Computed values

Crystal & Space group & System & Theory & Remark & Workfunction [eV] & observed \\
\hline
Nb-W-Mo compound Nb$_{4}$W$_{2}$Mo$_{3}$ & No. 164 & (11-20) surface plane, 6.8 Å thick layer & GGA-PBEsol & - & 4.72 & - \\
yttrium copper phosphide (YCuP) & - & film, in (11-20) orientation,, ≈8-Å-thick layer, indices in the ordered crystal's lattice basis & GGA-PBEsol & - & 3.87 & - \\
magnesium hafnium nitride (MgHf$_{5}$N$_{6}$) & No. 12 & (010) surface plane, 9.5 Å thick layer & r²SCAN & - & 3.35 & - \\
Co-Pt-Pd compound CoPt$_{2}$Pd & No. 166 & (11-20) surface plane, 4.1 Å thick layer & GGA-PBEsol & - & 4.99 & - \\
Ru-Rh compound Ru$_{5}$Rh & No. 12 & (100) surface plane, 9.4 Å thick layer & DFT-LDA & - & 4.74 & - \\
SrMgZn2Ge2 & - & (11-20) film, about 9 Å thick (on the ordered crystal's own axes) & MS1 & - & 3.21 & - \\
SrYSb & I4/mmm & (100) surface, 9.5 Å film & optPBE-vdW & - & 3.27 & - \\
TaPt2 & I4/mmm & (110) surface, 4.8 Å film & HSE & - & 4.79 & - \\
Zr3Ti3Ge2Si & P-62m & (10-10) surface, 12.1 Å film & r²SCAN+SOC & - & 3.52 & - \\
rhodium zinc boride (Rh$_{6}$Zn$_{5}$B) & No. 71 & (001) surface plane, 12.2 Å thick layer & GGA-PBEsol & - & 4.76 & - \\
Lu-Ir-Sn compound LuIrSn & No. 189 & (10-10) surface plane, 12.9 Å thick layer & BEEF-vdW & - & 3.94 & - \\
metallic rhodium (0001) surface & No. 166 & 13.1 Å thick layer & GGA-PBEsol & - & 5.24 & Rh (Fm-3m): work function 5.03 eV (photoelectric) \\
vanadium platinum nitride (V$_{3}$PtN) & No. 12 & (110) surface plane, 10.6 Å thick layer & vdW-DF-C09 & - & 3.56 & - \\
Mg-Sc-Au compound MgSc$_{2}$Au$_{2}$ & No. 127 & (100) surface plane, 7.6 Å thick layer & GGA-PBEsol & - & 3.75 & - \\
Ca-La-Ni compound Ca$_{2}$LaNi & No. 99 & (110) surface plane, 10.0 Å thick layer & GGA-PBEsol & - & 2.85 & - \\
strontium phosphide (Sr$_{2}$P) & No. 166 & (11-20) surface plane, 6.7 Å thick layer & HISS & - & 2.41 & - \\
strontium gold zinc silicide (SrAuZnSi$_{2}$) & No. 119 & (100) surface plane, 4.3 Å thick layer & HSE & - & 3.55 & - \\
Hf-Mn-Fe compound Hf$_{4}$MnFe$_{3}$ & No. 123 & (110) surface plane, 11.0 Å thick layer & DFT-LDA & - & 4.12 & - \\
Hf-Ta-Mo compound HfTa$_{5}$Mo$_{4}$ & No. 123 & (101) surface plane, 12.6 Å thick layer & HISS & - & 3.69 & - \\
Sr-Pd compound Sr$_{2}$Pd & No. 62 & (001) surface plane, 14.5 Å thick layer & HSE & - & 2.55 & - \\
Sc2Cu2Sn & Cmmm & (110) surface, 3.9 Å film & GGA-PBEsol & - & 3.54 & - \\
V-Co compound V$_{4}$Co$_{5}$ & No. 139 & (110) surface plane, 10.7 Å thick layer & GGA-PBEsol & - & 4.71 & - \\
Hf2AlSi2 & Immm & (100) surface, 3.8 Å film & DFT-LDA & doubtful: the cells may differ in a second way, such as a distortion that only some of them made, so their differences needn't come from the stated change & 4.59 & - \\
TaAlB & Cmcm & (100) surface, 6.6 Å film & GGA-PBEsol & - & 4.55 & - \\